First-principles data

Q: What does transition-state theory on r²SCAN+rVV10 give for trimethylindium adsorbed on a full inhibitor layer of (dimethylamino)trimethylsilane (bound by SiMe3(NMe2) + H* → SiC3H9* + C2H7N; 2.5 per nm²), less one molecule per cell, on OH-terminated amorphous HfO2 (6.7 OH nm⁻²) (slab cell with a surface area of 1.19 nm²) (remark: not checked against measurements; one patch of a glass that a learned potential made; with estimated vibrations)?
A: The Arrhenius parameter E_a of molecular desorption at 250 °C is 1.23 eV, the log10 of the prefactor of molecular desorption in s⁻¹ at 250 °C is 19.9, the log10 of the first-order rate constant for molecular desorption in s⁻¹ at 150 °C is 5.3, the log10 of the first-order rate constant for molecular desorption in s⁻¹ at 250 °C is 8.1 and the log10 of the first-order rate constant for molecular desorption in s⁻¹ at 350 °C is 10.0.

Q: What does transition-state theory on optB88-vdW//r²SCAN+rVV10 give for tricarbonyl(trimethylenemethane)ruthenium adsorbed on a full inhibitor layer of imidazole (bound by imidazole → C3H3N2* + ½ H2; 4.4 per nm²) on clean Ru(0001) surface (slab cell with a surface area of 1.57 nm²) (remark: not checked against measurements; with estimated vibrations)?
A: The Arrhenius parameter E_a of molecular desorption at 250 °C is 0.67 eV, the log10 of the first-order rate constant for molecular desorption in s⁻¹ at 150 °C is 9.6, the log10 of the first-order rate constant for molecular desorption in s⁻¹ at 250 °C is 11.1 and the log10 of the first-order rate constant for molecular desorption in s⁻¹ at 350 °C is 12.2.

Task: estimate the rev-vdW-DF2//r²SCAN+rVV10 result for the reaction [C4H7O]* + MoF6 → F* + [C4H7O]MoF5* at a full inhibitor layer of butanal (bound by butanal → C4H7O* + ½ H2; 5.9 per nm²), less one molecule per cell, on bare Mo(110) (1.54 nm² cell) (remark: not checked against measurements).
Answer: adsorbed-product state energy with respect to the isolated reactants -1.00 eV

Task: estimate the optB88-vdW//r²SCAN+rVV10 result for the reaction [C5HF6O2]* + Mo(CO)6 → [C5HF6O2]Mo(CO)5* + CO at a full inhibitor layer of hexafluoroacetylacetone (enol) (bound by Hhfac → C5HO2F6* + ½ H2; 2.8 per nm²) on clean TiN(100) surface (slab cell with a surface area of 1.78 nm²) (remark: not checked against measurements; from a constrained structure, not a true saddle).
Answer: transition-state energy relative to the separated reactants 4.51 eV

Q: What does ωB97M-V//r²SCAN+rVV10 give for the reaction O-[C3H9Si]* + Co(iPr-amd)2 → O-Co(iPr-amd)* + [C3H9Si]iPr-amd (Co(iPr-amd)2 = bis(N,N'-diisopropylacetamidinato)cobalt) at a full inhibitor layer of (dimethylamino)trimethylsilane (bound by SiMe3(NMe2) + H* → SiC3H9* + C2H7N; 2.8 per nm²), less one molecule per cell, on OH-terminated amorphous SiO2 (4.1 OH nm⁻²) (slab cell with a surface area of 1.45 nm²) (remark: not checked against measurements; a higher saddle may lie on the way; an unconfirmed saddle; one patch of a glass that a learned potential made; the slab has a lower form)?
A: The transition-state energy relative to the separated reactants is 2.07 eV and the E_a from the adsorbed state is 3.00 eV.

Q: What does transition-state theory on rev-vdW-DF2//r²SCAN+rVV10 give for the reaction N-H* + HfCl4 → N-HfCl3* + HCl at a full inhibitor layer of (3-aminopropyl)triethoxysilane (bound by APTES → SiC9H22NO3* + H*; 1.7 per nm²), less one molecule per cell, on a-Si3N4 with 4.3 NH2/nm² and 4.3 NH/nm² (1.16 nm² periodic slab, gas held at 10 Pa) (remark: not checked against measurements; an unconfirmed saddle; its edge-sharing tetrahedra may be unusually reactive; one patch of a glass that a learned potential made; the separated products may be too high; the slab has a lower form; with estimated vibrations)?
A: The common logarithm of the net per-site reaction rate in s⁻¹ at 150 °C, competition from other reactions ignored is 1.7, the common logarithm of the net per-site reaction rate in s⁻¹ at 250 °C, competition from other reactions ignored is 4.0 and the common logarithm of the net per-site reaction rate in s⁻¹ at 350 °C, competition from other reactions ignored is 4.1.

Task: estimate the transition-state theory on rev-vdW-DF2//r²SCAN+rVV10 result for the reaction Ru(PhEt)(Et-chd) → Ru(Et-chd)* + PhEt* (Ru(PhEt)(Et-chd) = (1-ethyl-1,4-cyclohexadiene)(ethylbenzene)ruthenium) at a full inhibitor layer of acetylacetone (enol) (bound by Hacac → C5H7O2* + ½ H2; 2.7 per nm²), less one molecule per cell, on clean Cu(111) surface (1.48 nm² periodic slab, gas held at 10 Pa) (remark: not checked against measurements; a by-product's leaving isn't counted; from a constrained structure, not a true saddle; the inhibitors move aside, over an unknown barrier; the product can fall back, so it assumes a further step that takes 1 s; with estimated vibrations).
Answer: common logarithm of the net per-site reaction rate in s⁻¹ at 150 °C, competition from other reactions ignored -5.3, common logarithm of the net per-site reaction rate in s⁻¹ at 250 °C, competition from other reactions ignored -6.7 and common logarithm of the net per-site reaction rate in s⁻¹ at 350 °C, competition from other reactions ignored -7.6

Q: What does transition-state theory on optB88-vdW//r²SCAN+rVV10 give for the reaction Ru(dmbd)(CO)2* + H2 → Ru(dmbd)(CO)2(H2) (which leaves the surface) on wurtzite CoO(0001) with 5.7 bridging OH per nm² (a model of cobalt's native oxide), carrying the product of Ru(dmbd)(CO)3 → Ru(dmbd)(CO)2* + CO (1.40 nm² periodic slab, gas held at 10 Pa) (remark: not checked against measurements; other bonds change too; this method nearly closes the oxide's gap)?
A: The common logarithm of the net per-site reaction rate in s⁻¹ at 150 °C, competition from other reactions ignored is -10.0, the common logarithm of the net per-site reaction rate in s⁻¹ at 250 °C, competition from other reactions ignored is -6.7, the common logarithm of the net per-site reaction rate in s⁻¹ at 350 °C, competition from other reactions ignored is -4.9 and the common logarithm of the net per-site reaction rate in s⁻¹ at 450 °C, competition from other reactions ignored is -3.8.

Task: estimate the transition-state theory on r²SCAN+rVV10 result for the reaction SiH2(NEt2)2 → SiH(NEt2)2* + H* (SiH2(NEt2)2 = bis(diethylamino)silane) at a full inhibitor layer of aniline (bound by aniline → C6H6N* + ½ H2; 2.7 per nm²), less one molecule per cell, on clean W(110) surface (1.48 nm² periodic slab, gas held at 10 Pa) (remark: not checked against measurements; an unconfirmed saddle; with estimated vibrations).
Answer: Arrhenius activation energy at 250 °C, relative to the adsorbed state 0.01 eV, log10(A / s⁻¹) for the reaction from the adsorbed state at 250 °C 13.1, decadic logarithm of the rate coefficient in s⁻¹ for reaction out of the adsorbed state at 250 °C 12.9, log10(k_rev/s⁻¹) at 250 °C 12.6 and log10 of the reaction probability per surface collision at 250 °C 0.0

Task: estimate the transition-state theory on r²SCAN+rVV10 result for the reaction O-H* + MoO2Cl2 → O-MoO2Cl* + HCl at a full inhibitor layer of pyridine (bound by pyridine → C5H4N* + H*; 2.0 per nm²), less one molecule per cell, on model native oxide of Mo: a-MoO3, 4.1 OH nm⁻² (1.46 nm² periodic slab, gas held at 10 Pa) (remark: not checked against measurements; a lower path may exist; a structure isn't fully relaxed; from a constrained structure, not a true saddle; one patch of a glass that a learned potential made; the constraint may raise the top; with estimated vibrations).
Answer: log10(k_rev/s⁻¹) at 400 °C 4.7

Q: What does r²SCAN+rVV10 give for the reaction O-H* + MoO2(acac)2 → O-MoO2(acac)* + Hacac (MoO2(acac)2 = bis(acetylacetonato)dioxomolybdenum) at a full inhibitor layer of bis(dimethylamino)dimethylsilane (bound by SiMe2(NMe2)2 + H* → SiC4H12N* + C2H7N; 1.8 per nm²) on OH-terminated amorphous Al2O3 (7.2 OH nm⁻²) (slab cell with a surface area of 1.11 nm²) (remark: not checked against measurements; one patch of a glass that a learned potential made; the slab has a lower form)?
A: The adsorbed-product state energy with respect to the isolated reactants is -1.17 eV and the reaction energy including product desorption, relative to the separated reactants is -0.52 eV.

Q: What does transition-state theory on optB88-vdW//r²SCAN+rVV10 give for the reaction Mo(PhEt)2 → Mo(PhEt)* + PhEt (Mo(PhEt)2 = bis(ethylbenzene)molybdenum) on OH-terminated amorphous InGaZnO4 (6.9 OH nm⁻²) (1.16 nm² periodic slab, gas held at 10 Pa) (remark: r2SCAN+rVV10 missed its lab check on sticking probabilities; a lower path may exist; an electron probably moves on adsorption; crowded by its periodic images; one patch of a glass that a learned potential made; the slab has a lower form)?
A: The Arrhenius activation energy at 250 °C, relative to the adsorbed state is 1.43 eV and the decadic logarithm of the rate coefficient in s⁻¹ for reaction out of the adsorbed state at 250 °C is -0.5.

Q: What does r²SCAN+rVV10 give for the reaction Si-H* + Hf(NEtMe)4 → Si-Hf(NEtMe)3* + HNEtMe (Hf(NEtMe)4 = tetrakis(ethylmethylamido)hafnium) on H-passivated 4H-SiC(0001) with one H atom per top-layer Si (slab cell with a surface area of 1.56 nm²) (remark: not checked against measurements; on the hexagonally stacked one of this polytype's two terraces)?
A: The adsorbed-product state energy with respect to the isolated reactants is 0.23 eV, the reaction energy including product desorption, relative to the separated reactants is 0.69 eV, the overall energy change from isolated reactants to isolated products (with annealing of the surface) is 0.35 eV and the desorption energy of the gaseous by-product is 0.46 eV.

Task: estimate the HSE06-D3(BJ)//r²SCAN+rVV10 result for the reaction GeCl4 → GeCl3* + Cl* (opening one of the surface's Si-Ge bonds) on chlorine-passivated Si0.5Ge0.5(100)-(2×1) surface with a single Cl on every dimer atom (slab cell with a surface area of 1.22 nm²) (remark: r2SCAN+rVV10 missed its lab check on barriers; a lower path may exist; one random arrangement of the alloy).
Answer: E_a from the adsorbed state 2.90 eV and transition-state energy relative to the separated reactants 2.52 eV

Q: What does optB88-vdW//r²SCAN+rVV10 give for the reaction Hf(NMe2)4 → C8H23HfN4* + H* (by C-H scission, on the surface's metal atoms; Hf(NMe2)4 = tetrakis(dimethylamido)hafnium) at a full inhibitor layer of (dimethylamino)trimethylsilane (bound by SiMe3(NMe2) → SiC5H14N* + ½ H2; 1.9 per nm²) on bare cubic TaN(100), distorted (1.54 nm² cell) (remark: not checked against measurements; its electronic state is in doubt; the ideal slab's distortion is peculiar to this cell)?
A: The adsorbed-product state energy with respect to the isolated reactants is -1.70 eV.